Computed values

crystal & system & theory & remark & thermodynamic threshold energy at 0 K [eV] \\
\hline
gas-phase dissociative electron attachment e⁻ + MoO2(acac) → MoO2⁻ + acac & acac: acetylacetonato & PBE0-D3(BJ)//ωB97X-D3(BJ) & not checked against measurements & 3.11 \\
ion-pair production in the gas phase (e + Mo(CO)4(NH3) → CO⁺ + Mo(CO)3(NH3)⁻ + e) & - & PBE0-D3(BJ)//ωB97X-D3(BJ) & not checked against measurements & 14.81 \\
gas-phase ion-pair formation e⁻ + Si(iPr)F2 → Si(iPr)F⁺ + F⁻ + e⁻ & - & ωB97M-V//ωB97X-D3(BJ) & not checked against measurements & 9.97 \\
the gas-phase dissociative electron attachment e⁻ + AlMe2(NCO) → AlMe(NCO)⁻ + CH3 & - & B2GP-PLYP-D3(BJ)//ωB97X-D3(BJ) & not checked against measurements & 2.01 \\
the gas-phase dissociative electron attachment e⁻ + PMe3 → PMe2⁻ + CH3 & - & B2GP-PLYP-D3(BJ)//ωB97X-D3(BJ) & not checked against measurements & 2.50 \\
gas-phase dissociative electron attachment e⁻ + CuCp(N2) → CuCp⁻ + N2 & - & PBE0-D3(BJ)//ωB97X-D3(BJ) & not checked against measurements; a structure keeps a stray imaginary mode & 0.30 \\
gas-phase dissociative electron attachment e⁻ + AlCl(OtBu) → AlCl + OtBu⁻ & - & ωB97M-V//ωB97X-D3(BJ) & not checked against measurements & 0.93 \\
gas-phase ion-pair process e⁻ + Ni(CO)2(PF3) → Ni(CO)2⁺ + PF3⁻ + e⁻ & - & r2SCAN-D4//ωB97X-D3(BJ) & not checked against measurements; the double hybrid and the other functionals disagree & 9.97 \\
gas-phase dissociative ionization e⁻ + MoCp(NH2) → Mo(NH2)⁺ + Cp + 2 e⁻ & - & PBE0-D3(BJ)//ωB97X-D3(BJ) & not checked against measurements & 10.51 \\
loss of O⁻ from FeOF on gas-phase electron attachment to leave neutral FeF & - & B2GP-PLYP-D3(BJ)//ωB97X-D3(BJ) & not checked against measurements; a ground state's spin is unsure & 3.04 \\
the gas-phase dissociative electron attachment e⁻ + BMe2(NH2) → BMe(NH2) + CH3⁻ & - & r2SCAN-D4//ωB97X-D3(BJ) & not checked against measurements & 4.20 \\
gas-phase dissociative ionization e⁻ + Sb(vinyl)Cl2 → SbCl2⁺ + C2H3 + 2 e⁻ & - & ωB97M-V//ωB97X-D3(BJ) & not checked against measurements & 11.14 \\
ionizing collision of an electron with a free CrF4 molecule producing CrF3 + F⁺ + 2e & - & r2SCAN-D4//ωB97X-D3(BJ) & not checked against measurements & 21.88 \\
Cl-loss channel forming MoO(NH2)⁻ in DEA to gaseous MoOCl(NH2) & - & r2SCAN-D4//ωB97X-D3(BJ) & not checked against measurements; a ground state's spin is unsure & 3.80 \\
gas-phase dissociative electron attachment e⁻ + HfCl3(OMe) → HfCl2(OMe)⁻ + Cl & - & CCSD(T)//ωB97X-D3(BJ) & not checked against measurements & 4.20 \\
the gas-phase dissociative ionization e⁻ + Zn(CH2SiMe3)Cl → Zn(CH2SiMe3) + Cl⁺ + 2 e⁻ & - & B2GP-PLYP-D3(BJ)//ωB97X-D3(BJ) & not checked against measurements & 17.50 \\